a-Ta₀.₇₅Ti₀.₂₅O₂.₃₇₅
functional: r²SCAN+rVV10
remark: a learned potential made the glass
harmonic heat capacity (500 K): 0.398 J/(g K)
harmonic heat capacity (600 K): 0.413 J/(g K)

a-Ge₂₀Sb₁₄Se₆₆
functional: r²SCAN+rVV10
remark: a learned potential made the glass
harmonic heat capacity (100 K): 0.208 J/(g K)
harmonic heat capacity (150 K): 0.247 J/(g K)
harmonic heat capacity (200 K): 0.266 J/(g K)
harmonic heat capacity (250 K): 0.277 J/(g K)
harmonic heat capacity (300 K): 0.283 J/(g K)
harmonic heat capacity (400 K): 0.289 J/(g K)

a-Si₀.₅₆Al₀.₃₆Mg₀.₀₈O₁.₇₄
functional: r²SCAN+rVV10
remark: a learned potential made the glass
harmonic heat capacity (500 K): 0.993 J/(g K)
harmonic heat capacity (600 K): 1.05 J/(g K)

a-Ta₀.₅₃Bi₀.₄₇O₂.₀₃
functional: r²SCAN+rVV10
remark: a learned potential made the glass
harmonic heat capacity (500 K): 0.301 J/(g K)
harmonic heat capacity (600 K): 0.310 J/(g K)

amorphous Fe70Hf20W10
functional: DFT-r2SCAN
remark: a learned potential made the glass; some cells are partly ordered
harmonic heat capacity (500 K): 0.261 J/(g K)
harmonic heat capacity (600 K): 0.263 J/(g K)

Zr26.1Si5.2Sr3.1O65.6 glass
functional: r²SCAN+rVV10
remark: a learned potential made the glass
harmonic heat capacity (100 K): 0.188 J/(g K)
harmonic heat capacity (150 K): 0.292 J/(g K)
harmonic heat capacity (200 K): 0.373 J/(g K)
harmonic heat capacity (250 K): 0.434 J/(g K)
harmonic heat capacity (300 K): 0.479 J/(g K)
harmonic heat capacity (400 K): 0.537 J/(g K)

a-Ta₀.₇₆Ba₀.₁₅Ge₀.₀₉O₂.₂₃
functional: r²SCAN+rVV10
remark: a learned potential made the glass
harmonic heat capacity (500 K): 0.355 J/(g K)
harmonic heat capacity (600 K): 0.367 J/(g K)

a-C₀.₅₁H₀.₄₉ (ρ = 1.626 g/cm³)
functional: r²SCAN+rVV10
remark: a learned potential made the glass
harmonic heat capacity (500 K): 1.85 J/(g K)
harmonic heat capacity (600 K): 2.12 J/(g K)